First-principles data

| Crystal | Symmetry | Case | Theory | E$_{form}$ [eV per atom] | lab value |
|---|---|---|---|---|---|
| Rb4ZnO3 | C2/c | - | PBE | -1.2 | - |
| ordered K$_{1.5}$Li$_{0.5}$Ti$_{2}$O$_{5}$ | No. 63 | - | r²SCAN+rVV10 | -3.0 | - |
| LaMg2Ag | F-43m | - | r2SCAN | -0.2 | - |
| Re$_{6}$HfB$_{3}$ | No. 186 | - | r2SCAN | -0.3 | - |
| orthorhombic SnSe | No. 62 | - | r²SCAN+rVV10 | -0.5 | formation enthalpy = -94.1 kJ/mol (298 K) |
| Sn$_{3}$Ru$_{5}$Mg$_{2}$ | No. 12 | - | r2SCAN | -0.1 | - |
| rutile ZnF$_{2}$ | No. 136 | - | r2SCAN | -2.6 | formation enthalpy = -764.4 kJ/mol (298 K, fluorine bomb calorimetry) |
| BaPbBr4 | P21/m | - | r²SCAN+rVV10 | -1.8 | - |
| LuTlS$_{2}$ | No. 164 | - | HSE06 | -1.6 | - |
| SrSiF$_{6}$ | No. 166 | - | HSE06 | -3.7 | - |
| Bi$_{2}$O$_{2}$Te | No. 139 | - | r2SCAN | -1.0 | - |
| baddeleyite-type TaON | - | - | PBE | -1.9 | - |
| OH$_{2}$I$_{2}$ | No. 12 | no spin | r²SCAN+D4 | -0.5 | - |
| BaCoN | Pnma | - | r2SCAN | -0.5 | - |
| VCsI$_{3}$ | No. 194 | - | r²SCAN+U+rVV10 | -1.2 | - |
| Ni$_{6}$MgGe$_{6}$ | No. 191 | - | r2SCAN | -0.2 | - |
| InCs$_{2}$IO$_{6}$ | No. 166 | - | r²SCAN+rVV10 | -1.3 | - |
| NiAs-type ZrTe | - | - | r²SCAN+D4 | -1.0 | - |
| RuCaB$_{2}$ | No. 62 | - | r2SCAN | -0.3 | - |
| Tc$_{2}$ZrSi | No. 62 | no spin | r2SCAN | -0.6 | - |
| Re$_{5}$W$_{3}$Ta$_{8}$S$_{2}$ | No. 99 | - | r²SCAN+rVV10 | -0.5 | - |
| Hg2MnTe3 | P3m1 | - | r²SCAN+rVV10 | -0.3 | - |
| TaPtNaTe$_{3}$ | No. 11 | - | r2SCAN | -0.6 | - |
| CrB2 | P63/mmc | - | r2SCAN | -0.2 | CrB2 (P6/mmm): formation enthalpy = -30 kcal/mol (298 K) |
| Ca2Co4GaSi3 | P4mm | - | r2SCAN | -0.5 | - |
| MnNaO$_{2}$ | No. 14 | - | r²SCAN+U | -2.0 | - |
| CrFe$_{2}$CoO$_{6}$ | No. 146 | - | r²SCAN+U | -1.7 | - |
| MnHfN2 | P3m1 | - | r2SCAN | -1.3 | - |
| Cd$_{2}$AuRhH$_{2}$ | No. 123 | - | r2SCAN | -0.1 | - |
| InLiP$_{2}$Se$_{6}$ | No. 5 | - | vdW-DF-cx | -0.4 | - |
| Li$_{2}$NaAsS$_{4}$ | No. 31 | - | r2SCAN | -0.9 | - |
| Mn2NiPd | I4/mmm | - | r2SCAN | -0.4 | - |